## second intermediate in the aqueous cleavage of the Si-O bond of Si(OH)3-OB(OH)2 (a cluster model of borosilicate glass) by HF2⁻ with NH4⁺, 3 further explicit waters, etchant at 1 mol/L, its parts already together, associative path; at this point: adduct
ωB97M-V/SMD//B3LYP-D4 results
Si-O Wiberg bond order (bond to the leaving group): 0.32
intrinsic atomic orbital charge on the central Si: 1.94 e
intrinsic atomic orbital charge on the leaving O: -0.73 e
Si-F Wiberg bond order (new bond): 0.54

## bare Rh(111), band of the symmetric B-F stretch of F bonded to B (one mode per cell) at the reacting site before the step F* + BF2* → BF3 (earlier: BF3 dissociates at its bond to F), 1.0 nm² cell
r²SCAN+rVV10 results
mean length of the stretching bonds: 1.349 Å
Cartesian force constant between the bond's two atoms (along the bond): 27.2 eV/Å²

## gaseous GeCl3OCH(CH3)2
ωB97X-D3(BJ) results
dipole moment: 2.09 D

## rutile GeO₂ (space group #136), Co atom occupying a Ge lattice site, charge 0, spin 1/2, about D2h symmetry, nucleus: O with 1 Co at 1.87 Å and 2 Ge at 1.89 Å, 1.87 Å from the atom with the most spin, mean of 2 alike
DD-PBE0 on HSE06 geometries results
isotropic ¹⁷O hyperfine coupling a: -1.78 MHz
axial ¹⁷O hyperfine coupling b (A∥ = a + 2b): -10.7 MHz
quadrupole coupling eQVzz/h of ¹⁷O: 8.17 MHz
net spin on the atom (in its Voronoi cell): 0.024 electrons

## (101)-oriented alpha-cristobalite SiO₂ with 4.9 Q3 Si-OH surface sites per nm², band of the umbrella of CH3 bonded to N (mixed with the antisymmetric deformation of CH3 bonded to N; 6 modes per cell) at the reacting site after the step La-O-H* + Hf(NMe2)4 → La-O-Hf(NMe2)3* + HNMe2 (earlier: LaCp3 binds at O-H and loses Cp as CpH, then H2O replaces the grafted group's Cp with OH, releasing CpH (twice)), 1.6 nm² supercell
r²SCAN+rVV10 results
remark: such values missed their lab check in r2SCAN+rVV10; other bonds also changed, which the equation doesn't show; the product may have lower forms
harmonic wavenumber (intensity-weighted mean): 1452 cm-1
harmonic wavenumber with D in place of H: 1090 cm-1

## one adsorbed S atom on an W(211) substrate
DFT (PBEsol) results
remark: the same calculation in r2SCAN+rVV10 missed its lab check on barriers
hopping diffusion barrier in the easiest direction: 0.263 eV
hopping diffusion barrier in the second easiest direction: 0.376 eV

## V_O–2H complex near the interface of m-HfO₂(001) on a-SiO₂, depth in a-SiO₂ = 6.2 Å, relative to interface 1
HSE06 hybrid DFT results
remark: one site in one model; the passivant doesn't stay bonded at the defect
net spin moment (charge state +4): 0.00 μB

## Si₂H₆ adsorbed on aminated monoclinic HfO₂(001), with 3.8 bridging NH₂ and 3.8 bridging OH per nm², associative (non-dissociative) adsorption at 0.95 nm⁻²
r²SCAN+rVV10 results
remark: the surface is metastable, as it has a lower form
deformation energy of the surface: 0.02 eV
deformation energy of the adsorbate: 0.02 eV
interaction energy of the deformed adsorbate and surface: -0.54 eV
nonlocal dispersion term of the adsorption energy: -0.29 eV

## amorphous phase of La₂Si₂O₇, reaction Si-O + H2 → Si-H + H-O of one molecule with one Si-O bond, attack at Si 4-fold coordinated by O, leaving O linked to 1 Si and 2 La at 96° and 108° to the reacting bond, one 1.64 Å bond chosen for low product energy
transition-state theory on r²SCAN+rVV10 results
remark: not checked against measurements; a learned potential made the glass; other bonds change too; the highest of 3 saddles; includes the molecule's move from another atom, where it may react more easily; a higher saddle may lie on the way; no tunnelling or back reaction
log10 of the prefactor in s⁻¹ (including the zero-point term, 25 °C): 13.5
log10 of the prefactor in s⁻¹ (including the zero-point term, 400 °C): 13.0
log10 of the prefactor in s⁻¹ (including the zero-point term, 900 °C): 12.7

## amorphous InGaZnO_x (In/Ga/Zn molar ratio 1/3/2), O atom (neighbours Ga at 1.81 Å (which has 4 O), Zn at 1.93 Å (4 O), Zn at 1.95 Å (4 O); 2.73 Å from the defect) at an O vacancy with one H 3.6 Å away (charge -1; as H on metal; the missing O was bonded to 1 Ga and 3 Zn; the metals nearest to the vacant site are Zn at 1.2 Å, Ga at 1.6 Å, Zn at 2.4 Å, Ga at 3.0 Å and Ga at 3.5 Å)
HSE06 on r²SCAN geometries results
remark: such values missed their lab check; a learned potential made the glass; metals trap two of the electrons, and in HSE06 such forms are almost never as stable as charge +1
quadrupole coupling C_Q of ¹⁷O: 5.66 MHz
field-gradient asymmetry η: 0.15

## MoCl₅ adsorbed on Si₀.₅Ge₀.₅(100) with OH on the Si and H on the Ge of each dimer, on alternate sides of the row, associative (non-dissociative) adsorption at 0.82 nm⁻²
r²SCAN+rVV10 results
remark: the gap nearly closes, so it's sensitive to the cell and method; one random arrangement of the alloy
nonlocal dispersion term of the adsorption energy: -0.50 eV
zero-point energy change on adsorption: 0.01 eV
highest harmonic wavenumber of the adsorbate: 419 cm-1

## gaseous GaBr3(thf), name: tribromo(tetrahydrofuran)gallium
binary-encounter-Bethe (BEB) theory on G0W0 levels//ωB97X-D3(BJ) results
remark: not checked against measurements
total electron-impact ionization cross section at 12 eV: 1.47 Å²
total electron-impact ionization cross section at 15 eV: 5.21 Å²
total electron-impact ionization cross section at 20 eV: 11.5 Å²
total electron-impact ionization cross section at 30 eV: 19.9 Å²
total electron-impact ionization cross section at 50 eV: 26.3 Å²
total electron-impact ionization cross section at 70 eV: 27.4 Å²

## pristine copper (111) substrate, N atom (bonded to 2 C and Zr; N-C 1.45 to 1.46 Å, N-Zr 2.08 Å) of intact adsorbed Zr(NEtMe)4, surface concentration Γ = 0.67 nm⁻²
PBEsol ΔSCF on r²SCAN+rVV10 geometries results
remark: its lab check passed, but had no case like this; the hole is probably overscreened in this small cell; a charge-transfer final state, so the main line may lie higher
core-level N 1s binding energy (from the Fermi level, calibrated to one measured line): 397.97 eV

## hexagonal La2O3 (space group P-3m1), vanadium (V, which isn't a vacancy) on La's site, net spin 0 μB at charge +2 and 1 μB at charge +1
r²SCAN + one-dimensional multiphonon theory with HSE06 coupling results
remark: from an extrapolated curve; other routes probably dominate; depends on where the coupling is taken; such values missed their lab check badly, and real capture can be far faster
direct multiphonon capture cross-section at 300 K (electron capture at charge +2): 2e-15 cm²

## HfO₂/SiO₂ (IL)/Si(110), O atom (bonded to 4 Hf at 2.15 to 2.27 Å; 2.5 Å from the defect's centre; 1.3 Å into the amorphous HfO2 from the SiO2/HfO2 interface nearest the channel's upper face) at an O vacancy (charge 0; 1.0 Å into the amorphous SiO2 from the SiO2/HfO2 interface nearest the channel's upper face) in a stack
r²SCAN ΔSCF on HSE06 geometries results
remark: atoms' shifts narrowly missed their lab check; one small model of the interface
core-level O 1s binding-energy shift (relative to the same atom without the defect): 0.06 eV

## wurtzite AlN (space group #186), O-Si pair (O_{N}–Si_{Al}), charge -1, spin 1/2, about Cs symmetry, nucleus: Al with 1 O at 1.82 Å and 3 N at 1.90 to 1.98 Å, 2.87 Å from the atom with the most spin, mean of 2 alike
HSE06 hybrid DFT results
remark: the isotropic part lacks core polarization
principal ²⁷Al hyperfine value (smallest in size): 66.4 MHz
principal ²⁷Al hyperfine value (middle in size): 66.8 MHz
principal ²⁷Al hyperfine value (largest in size): 98.5 MHz